Computed values

We ran r2SCAN on CaTiIr$_{2}$Al (I$\bar{4}$m2, tetragonal) (remark: metallic, and in good metals electrons carry most of the heat) and found that its B/G is 3.36, its compressional wave velocity is 4.60 km s⁻¹, its sound velocity v$_{T}$ (shear mode) is 2.13 km s⁻¹, its average sound velocity is 2.39 km s⁻¹, its θ$_{Debye}$ is 269 K and its minimum lattice thermal conductivity κ$_{min}$ is 0.70 W/m·K.
When MgSO4·5H2O (P-1) is calculated with r2SCAN+rVV10, the stiffness matrix element C$_{44}$ is 17.6 GPa, the stiffness matrix element C$_{55}$ is 24.1 GPa, the stiffness matrix element C$_{66}$ is 21.6 GPa, the stiffness matrix element C$_{14}$ is -0.2 GPa, the stiffness matrix element C$_{15}$ is 0.5 GPa and the stiffness matrix element C$_{16}$ is 2.3 GPa.
When Ca$_{5}$Ge$_{3}$ (I4/mcm, tetragonal) is calculated with r2SCAN (remark: metallic, and in good metals electrons carry most of the heat), the B/G is 1.35, the compressional wave velocity is 5.09 km s⁻¹, the sound velocity v$_{T}$ (shear mode) is 3.11 km s⁻¹, the average sound velocity is 3.43 km s⁻¹, the θ$_{Debye}$ is 339 K and the minimum lattice thermal conductivity κ$_{min}$ is 0.69 W/m·K.
We ran r2SCAN+rVV10 shifted to the HSE06 gap on Rb2MnSe2S (P-1) and found that its calculated absorption edge offset above E$_{g}$ is 0.08 eV, its E$_{onset}$ (direct absorption, α = 10/μm) is 1.11 eV, its linear absorption coefficient (direct transitions, 589 nm) is 13 per μm and its ideal solar cell efficiency η (thickness L = 0.5 μm, direct absorption) is 28.1 %.
Experimentally, La3TaO7 (orthorhombic weberite, Cmcm) has a band gap of 4.6 eV. We ran r2SCAN+SOC on La3TaO7 (P-1) and found that its bandgap (r2SCAN, SOC included) is 4.07 eV.
When NbFeSn (F$\bar{4}$3m, cubic) is calculated with r2SCAN, the reflectivity for light of wavelength 450 nm is 50 %, the reflectivity for light of wavelength 550 nm is 48 %, the reflectivity for light of wavelength 633 nm is 49 % and the reflectivity for light of wavelength 650 nm is 50 %.
When CsKNp$_{2}$O$_{7}$ (P4/mmm, tetragonal) is calculated with r2SCAN, the magnetization M is 0.0 μB/atom.
We ran r2SCAN on HfTa2N4 (Cmcm) and found that its L* (CIELAB colour) is 63, its CIELAB red-green coordinate a* is 5, its CIELAB b* is 14 and its metric chroma C*$_{ab}$ is 15.